| formula | symmetry | system | functional | remark | mean density of states in a window of roughly ±0.2 eV centred on EF [states/eV per atom] |
|---|---|---|---|---|---|
| InNSr | P4/nmm, No. 129 | (100) surface, slab thickness = 9.6 Å | rMS-RPBEl | doubtful | 0.257 |
| Au₂Ta₃ | I4/mmm, No. 139 | (001) surface, slab thickness = 7.6 Å | HSE03 | - | 0.897 |
| AgSc₄Zn | P4/mmm, No. 123 | (110) surface, slab thickness = 9.2 Å | r2SCAN | - | 1.218 |
| Au₂Mg₈Pd | Immm, No. 71 | (001) surface, slab thickness = 18.7 Å | LDA | - | 0.397 |
| LaMg₈ | - | film, in (110) orientation,, roughly 14 Å in thickness, a {100} face of the cubic parent, outermost magnesium substituted with calcium | HSE03+SOC | - | 0.713 |
| C₂N₂Nb₃Ta | P6̄m2, No. 187 | (112̄0) surface, slab thickness = 7.5 Å | PBEsol | - | 0.702 |
| RhTa₅ | P4/mmm, No. 123 | - | r2SCAN+D3(BJ)-ATM | - | 0.766 |
| CuGaSi₂Sr | I4̄m2, No. 119 | (100) surface, slab thickness = 6.4 Å | PBEsol | - | 0.375 |